Formula; Space group; Case; Theory; Elastic stiffness c44 [GPa]; Isotropic Poisson ratio (VRH); Longitudinal sound velocity v_l (polycrystalline) [km/s]; S-wave velocity of the polycrystalline material [km/s]; θ_D from elastic constants [K]
SrAgO2; P4/mmm, #123; -; SevenNet-l3i5 (machine-learned potential); 18.66; 0.288; 4.789; 2.613; 347.9
LaRhNiSnSb; P4/nmm; -; PET-OMat-S (machine-learned potential); 54.82; 0.322; 4.300; 2.203; 266.6
Li2MgSiTe4; I-4, #82; constrained to the Li2MgGeTe4 lattice; PET-OMat-S (machine-learned potential); 16.08; 0.284; 3.200; 1.757; 183.4
LiAgPbN2; P-4m2, #115; -; DFT-PBEsol; 28.73; 0.320; 4.082; 2.100; 285.3
PtAl4Ga; P4/mmm, #123; -; PET-OMat-S (machine-learned potential); 56.39; 0.288; 5.037; 2.746; 348.1
ordered Cd0.2Hg0.8Te; I-4, #82; -; PET-OMAD-S (machine-learned potential); 15.95; 0.382; 2.616; 1.142; 117.8
ordered Mg0.25Cd0.75Se0.75Te0.25; P3m1, #156; -; PET-OMAD-S+D3(BJ) (machine-learned potential); 10.50; 0.389; 3.506; 1.493; 165.2
Re3Pt12Co; P4/mmm, #123; -; PET-OMat-S (machine-learned potential); 110.2; 0.342; 4.239; 2.078; 280.1